DFT results

At the PBE level, NaTi2O3 (P-3m1) (-1.2% uniaxial strain along [11-20]) shows a lattice parameter a of 3.058 Å, a c of 7.826 Å, a calculated density of 4.404 g cm⁻³, an average distance from each atom to its closest neighbor of 2.142 Å, a smallest first-neighbour distance of titanium of 2.092 Å and a longest Ti–neighbour distance in the first coordination sphere of 2.108 Å. According to PBE, Ag2Na (Fd-3m) (at a pressure of 2.5 GPa) has a bulk modulus B0 of 60 GPa.